First-principles data

Compound	Symmetry	Case	Theory	Remark	Result
KSbTe2	No. 160	-	rMGGAC	-	harmonic mean of the directional hole effective masses 0.771 m₀
ilmenite-type calcium stannate	-	under biaxial strain of -1.5% in the (0001) plane	DFT-PBEsol	doubtful	harmonic mean of the directional hole effective masses 2.427 m₀
scandium niobate (ScNbO4)	No. 141	-	WC	-	harmonic mean of the directional hole effective masses 1.377 m₀
La2NOCl	No. 156	-	DFT-r2SCAN	doubtful	harmonic mean of the directional hole effective masses 3.981 m₀
LiNbO3-type magnesium titanate	-	under biaxial strain of +2% in the (0001) plane	DFT-PBEsol	-	harmonic mean of the directional hole effective masses 2.152 m₀; strain energy 9.197 meV/atom; direction-averaged in-plane stress σ_ip (positive for tension) 7.092 GPa
Y2ScAlO6	No. 12	-	DFT-r2SCAN	-	harmonic mean of the directional hole effective masses 1.084 m₀
C16H10ZnN4O2	No. 2	-	PBEsol+D3(BJ)	-	harmonic mean of the directional hole effective masses 2.547 m₀
Fr2NiH4	No. 139	-	DFT-PBEsol	doubtful	harmonic mean of the directional hole effective masses 6.281 m₀
C8H6Te2	No. 14	under 0.5 GPa	DFT-r2SCAN	doubtful	harmonic mean of the directional hole effective masses 1.260 m₀
Pb6CdSe7	No. 139	-	DFT-PBEsol	-	harmonic mean of the directional hole effective masses 0.149 m₀
C9H5N	No. 2	under 2 GPa	r2SCAN+rVV10	-	harmonic mean of the directional hole effective masses 2.785 m₀
La2CdZnSb2O2	No. 115	-	DFT-PBEsol	-	harmonic mean of the directional hole effective masses 0.266 m₀; isotropic shear modulus μ (Hill approximation) 23.85 GPa; Young's modulus E in the Hill approximation 63.76 GPa; single-crystal elastic constant C11 143.4 GPa; single-crystal elastic constant C12 37.04 GPa
K3Rb3H4Cl2	No. 5	-	r2SCAN+D4+SOC	doubtful	harmonic mean of the directional hole effective masses 2.674 m₀
Ge3H12AlN	No. 160	-	r2SCAN+rVV10	doubtful	harmonic mean of the directional hole effective masses 1.807 m₀
Ga2HfO5	No. 63	-	vdW-DF3-opt2	doubtful	harmonic mean of the directional hole effective masses 1.389 m₀
calcite-type indium borate	No. 167	uniaxial strain ε = +1% along [1-100]	GLLB-SC	doubtful	harmonic mean of the directional hole effective masses 1.801 m₀
BaSrGe4O6	Amm2	-	DFT-PBEsol	-	harmonic mean of the directional hole effective masses 0.415 m₀
C10H12N4O5Te	No. 1	-	PBEsol+D3	doubtful	harmonic mean of the directional hole effective masses 4.131 m₀
Sn2HfF8	No. 12	-	SCAN+rVV10	doubtful: it relaxed to a cell whose proportions differ from the given one's by over 8%	harmonic mean of the directional hole effective masses 1.708 m₀
chalcopyrite AgAlS2	I-42d	-	DFT-r2SCAN	doubtful	harmonic mean of the directional hole effective masses 1.271 m₀
Ag2CdSiSe3Te	No. 8	under 1 GPa	DFT-PBEsol	doubtful: the gap is so narrow that the bands may be inverted	harmonic mean of the directional hole effective masses 0.754 m₀
Al5H9	I4mm	-	rev-vdW-DF2	-	harmonic mean of the directional hole effective masses 1.043 m₀; median of the energy distribution of optical transitions 4.696 eV
AlGaN2	P3m1	-	AM05	-	harmonic mean of the directional hole effective masses 0.707 m₀
LiSbSe2	No. 166	with the lattice vectors of InSbSe2	DFT-PBEsol	doubtful	harmonic mean of the directional hole effective masses 0.429 m₀